Simulation summary

1. Hf2SiN4 [No. 62]: r2SCAN calculated minimum direct energy gap 1.65 eV
2. Cs2Ag2ZnBi2 [C2/m]: r2SCAN calculated minimum direct energy gap 1.31 eV